## Mg2InPN4 (space group #31), (010)-oriented surface, outermost layer Mg2N2, subsurface PN
DFT (r2SCAN) results
surface energy: 1.48 J/m2

## Sn0.242Ti0.758Se2 (space group #164), disordered solid solution
r2SCAN+rVV10 results
mean nearest neighbour distances (Sn–Se): 2.69 Å
mean nearest neighbour distances (Ti–Se): 2.57 Å

## LaZnSbO (space group #129), (101)-oriented surface, outermost layer La, subsurface ZnO, from the bulk band edges
DFT (r2SCAN) results
ionization energy: 2.78 eV

## strontium orthogermanate (space group #14)
DFT (r2SCAN) results
energy above hull: 0.0 meV/atom
cohesive energy: 5.44 eV/atom
density: 4.96 g/cm³

## ordered Hf0.5Zr0.5O2 (space group #7), complex of gallium at the hafnium position and gallium at the hafnium position, ordered alloy
hybrid DFT (HSE06) results
remark: some electrons of Ga_Hf–Ga_Hf(-4) may be the host's own
net spin moment (charge -4): 0 μB

## ScAu3 (space group Pmmn), (100) surface, ending in ScAu3 over ScAu3
DFT (r2SCAN) results
tensile surface stress averaged over directions: 2.0 N/m

## Hf2Al4C5 (space group #166), (01-15)-oriented surface, outermost layer Al, subsurface 2 C
DFT (r2SCAN) results
outer atoms move out from slab middle (Al): -0.22 Å

## chalcopyrite cadmium germanium arsenide (space group #122), missing arsenic atom
r2SCAN+rVV10 with HSE06 band edges results
remark: further charges may be stable
unpaired electrons (charge 0): 1
unpaired electrons (charge -1): 0.00

## B2 HfRh, (111)-oriented surface, outermost layer Hf, subsurface Rh
DFT (r2SCAN) results
work function: 2.76 eV

## Rb2W3O9(TeO3) (space group P31c), Te and W on each other's sites, charge: 0
DFT (r2SCAN) results
energy to exchange two nearby atoms: 1.71 eV

## rubidium hexachloroplatinate(IV) (space group #225), lithium interstitial
r2SCAN+rVV10 with HSE06 band edges results
remark: further charges may be stable
zero phonon line (hole capture at charge 0): 2.11 eV
relaxation energy (hole capture at charge 0): 0.86 eV
mean phonon energy (hole capture at charge 0): 28 meV
lower bound on the Huang Rhys factor (hole capture at charge 0): 30.5
classical barrier to nonradiative capture (hole capture at charge 0): 0.45 eV
emission peak if radiative (hole capture at charge 0): 1.25 eV

## Mn0.25Ta0.75CoGe (space group #62), disordered solid solution
DFT (r2SCAN) results
mean sizes of spin moments in atomic spheres (Mn): 3.70 μB
mean sizes of spin moments in atomic spheres (Co): 0.74 μB